Calculated properties

gas-phase reaction between TaCl₅ and GeH₃ yielding TaCl₄ and GeH₃Cl by abstraction / r2SCAN-D4//ωB97X-D3(BJ) (remark: the same calculation in ωB97M-V missed its lab check on activation energies; strong spin-orbit coupling is left out) / doublet TS enthalpy relative to isolated reactants (T = 298 K): -27.3 kJ/mol
ordered Hf₀.₅Zr₀.₅O₂ [No. 7], (Al_{Zr}–F_{O}) defect complex, polar orthorhombic phase, Hf and Zr in alternate (001) planes, charge -1, spin 1/2, on the O site with 1 Hf and 2 Zr at a mean 2.11 Å, about C1 symmetry, nucleus: Al with 5 O at 1.90 to 1.98 Å and 1 F at 1.93 Å, part of the defect, 3.95 Å from the atom with the most spin / PBEsol on HSE06 geometries / ²⁷Al quadrupolar coupling constant: 4.29 MHz / ∫(ρ↑ − ρ↓) dV over the atom's Voronoi cell: 0.001 electrons
thermal ALD of CoSi2 on Si-terminated CoSi2(111) from Co(iPr-amd)2, then SiH4, doses: 10 Pa for 2 s then 100 Pa for 10 s, with 5 s purges, iPr-amd: N,N'-diisopropylacetamidinate / a mean-field microkinetic model on optB88-vdW//rev-vdW-DF2 (worse than guessing on published processes) (remark: this model missed its lab check; growth from the precursor alone may be false; the precursor already loosens a ligand as it lands; the model has no sink for the precursor's carbon, so any that stays limits growth; saturation is unsure, as dense layers rebuild the surface; no growth of CoSi2, with solid Si3N4 favoured; that may be false, as this functional puts deposition too far uphill; not yet steady; a gap in growth may be false, as a full layer can jam in the model) / net number of Co atoms deposited per unit area per cycle at 400 °C: 0.023 atoms/nm² / net number of Si atoms deposited per unit area per cycle at 400 °C: 0.045 atoms/nm²
2H-tungsten(IV) sulfide, (C_{S}–V_{W}) defect complex, 2H polytype, at the measured lattice, charge -2, C1 symmetry, local vibrational mode: the 3rd highest of 4 / DFT-HSE06 / ν_harm: 544 cm-1
added Mo atom in a-Al₂SiO₅, Fermi level in the centre of the gap / PBEsol on r2SCAN geometries (remark: not checked against measurements; a learned potential made the glass; a higher charge may be more stable) / thermodynamically stable charge state: 2 e
reaction Si2Cl6* → 2 SiCl3* on Co/Si-terminated CoSi(100) precovered with 2.6 acac per nm², 1.56 nm² cell, acac: acetylacetonate / harmonic transition-state theory on RPBE//rev-vdW-DF2 (remark: a lower path, on which other bonds change too, may exist; may be too fast, as any rise to the separated fragments isn't counted) / log10 of the reactive sticking probability at 300 °C, assuming no blocking by the layer: -41.6
amorphous Al₂O₃ with a surface OH density of 7.2 nm⁻², C atom (bonded to 3 H and C; one of 2 alike) of intact adsorbed Hf(MeCp)2Me(OMe), at a coverage of 0.45/nm² / r2SCAN+rVV10 (remark: one small patch, and a learned potential made the glass; the surface is metastable, as it has a lower form; a bond of the surface opens) / C-H bond length (min): 1.09 Å / longest C–H bond length: 1.10 Å / bonded C–C distance: 1.49 Å / z coordinate relative to the highest non-hydrogen atom of the slab without adsorbate: 2.0 Å
C on Ga's site with added H near the interface of Al2O3 on GaN(0001), 1.3 Å inside GaN from interface 1, Al₂O₃/GaN on the (0001) Ga face / DFT-HSE06 (remark: one site in one model; a metastable level; the passivant doesn't stay bonded at the defect; its depth differs with its charge; this method missed its lab check) / ε(+2/+1) − E_VBM, GaN: 2.37 eV